## bare (110)-oriented molybdenum surface, C atom (bonded to 3 H and N; one of 6 alike) of intact adsorbed ZrCp(NMe2)3, coverage 0.89 per nm²
RPBE ΔSCF on r2SCAN+rVV10 geometries results
remark: not checked against measurements
core-level C 1s binding-energy shift (relative to C bonded to 3 H and N in gaseous ZrCp(NMe2)3, after adding the adsorbate-free surface's work function): -0.71 eV

## amorphous 2:1:3 indium-gallium-zinc oxide, O atom (bonded to 2 In and 2 Zn; 3.35 Å from the defect) at an O vacancy (charge +2; the missing O was bonded to 3 In and 1 Zn; nearest metals In at 2.3 Å, In at 2.3 Å, In at 2.4 Å, Zn at 2.8 Å and Zn at 3.3 Å)
DFT-r2SCAN results
remark: such values missed their lab check; a learned potential made the glass
quadrupole coupling C_Q of ¹⁷O: 2.89 MHz
field-gradient asymmetry η: 0.72

## F-terminated β-Ga2O3(010) (11.6 F/nm²), ligand transfer F* + Si(CH3)3(NMe2) → NMe2* + SiF(CH3)3, which hands NMe2 to a top Ga atom (originally bonded to 3 F and 2 O), 1.37 nm² cell
HSE06-D3(BJ)//r2SCAN+rVV10 results
remark: not checked against measurements; the surface is metastable, as it has a lower form
adsorption energy before reaction (negative if bound): -1.71 eV
reaction energy (from the separated reactants to the separated products): -1.53 eV
reaction energy (from the separated reactants to the adsorbed products, before desorption): -1.22 eV

## α-AlF3(01-12) at its sixfold-coordinated site, reaction Al(acnac)2* + F* + Hacnac(g) → Al(acnac)3* + HF(g) (acnac = 4-iminopent-2-en-2-olate) at a top Al atom (originally bonded to 6 F), 1.92 nm² cell
HSE06-D3(BJ)//r2SCAN+rVV10 results
remark: not checked against measurements; a state may be metastable; crowded by its periodic images
reaction energy of the ligand's uptake: 1.94 eV

## amorphous InGaZnO4 surface model (OH coverage = 6.9 nm⁻²), band of the O-H stretch of OH bonded to Ga (one mode per cell) at the reacting site after the step O-AlCl2* + H2O → O-AlCl(OH)* + HCl (earlier: AlCl3 monomer binds at O-H and loses Cl as HCl), 1.2 nm² cell
r2SCAN+rVV10 results
remark: such values missed their lab check in r2SCAN+rVV10; one small patch, and a learned potential made the glass; noisy force constants; the product may have lower forms
harmonic wavenumber: 3800 cm-1
anharmonic wavenumber (Morse estimate): 3614 cm-1
harmonic wavenumber with D in place of H: 2766 cm-1

## a Ge vacancy near the interface of SiO2 on Si0.5Ge0.5(001) strained to Si, 9.1 Å into the Si0.5Ge0.5 from interface 2, at a site bonded to 2 Ge + 2 Si
HISS results
remark: one site in one model; not converged with the cell's size; the same calculation in HSE06 missed its lab check
effective correlation energy U (charge 0): 0.42 eV

## bixbyite In2O3 [Ia-3], Ag on In's site, charge -1, spin 1/2, on the In site with 6 O at a mean 2.19 Å, about C2 symmetry, nucleus: In with 6 O at 2.15 to 2.19 Å, 3.75 Å from the atom with the most spin, mean of 2 alike
DD-PBE0 on HSE06 geometries results
remark: the isotropic part lacks core polarization
isotropic ¹¹⁵In hyperfine coupling a: -13.2 MHz
axial ¹¹⁵In hyperfine coupling b (A∥ = a + 2b): 1.63 MHz

## Cl + Ti(CH3)Cl3 → HCl + Ti(CH2)Cl3 (abstraction, gas phase)
ωB97X-D3(BJ) results
Hirshfeld charge on the Ti in the first product: 0.43 e
Cl-H distance (new bond in the second product): 1.28 Å
Cl-H Mayer bond order (new bond in the second product): 0.99
Hirshfeld charge on the Cl in the second product: -0.13 e

## antipolar orthorhombic (Pbca) ZrO2 with N on 1.56% of the anion sites and H on 1.56% of the anion sites, stress-free, Zr32O62NH cell
r2SCAN+rVV10 results
effective coordination number of H: 2.8
mean bond length of H: 2.183 Å

## WSi2 [No. 139], interstitial Cl (Cl_i) diffusion, at the highest saddle for diffusion in three dimensions, Cl next to 4 Si and 1 W, host Si displaced off the lattice sites
DFT-r2SCAN results
Bader charge of Cl: -1.26 e
Bader volume of Cl: 14.5 Å³

## near-interface N vacancy in Si3N4/GaN(1-100), 5.2 Å into the amorphous Si3N4 from interface 2, at a site bonded to 3 Si
HISS results
remark: one site in one model; its rebonding leaves an atom further out short of a bond; the same calculation in HSE06 missed its lab check
effective correlation energy U (charge +2): -0.33 eV
effective correlation energy U (charge +1): 1.07 eV

## alpha-Al2O3 [R-3c], Sc on Al's site, in its lowest form at each charge
DFT-HSE06 results
remark: the supercell may bias an open shell's anisotropy; not checked against measurements
slope of the formation energy with tensile biaxial strain in the (001) plane (charge -1, Fermi level at the valence band top): -399 meV/%
slope of the formation energy with tensile strain under uniaxial stress along [100] (charge -1, Fermi level at the valence band top, minimum over orientations): -146 meV/%
slope of the formation energy with tensile strain under uniaxial stress along [100] (charge -1, Fermi level at the valence band top, maximum over orientations): -129 meV/%